First-principles data

## a-InGaZnO4 at a low density of 4.75 g/cm³, Ga atom (bonded to 4 O; 3.72 Å from the defect) at an O vacancy holding one H (charge -1; as H on metal; the missing O was bonded to 1 In, 1 Ga and 1 Zn; nearest metals In at 2.0 Å, Zn at 2.0 Å, Ga at 2.0 Å, Ga at 3.0 Å and Zn at 3.7 Å)
DFT-r2SCAN results
remark: not checked against measurements; a learned potential made the glass; it may ionize in a larger cell; metals trap two of the electrons, and in HSE06 such forms are almost never as stable as charge +1; without the cell's charged background, about 0.2 eV higher per unit of positive charge; with the core hole its sign may differ
initial-state Ga 1s core-level binding energy shift relative to the Ga average in the defect-free film: -0.14 eV
initial-state gallium 1s core-electron binding energy minus that of the same atom without the defect: 0.01 eV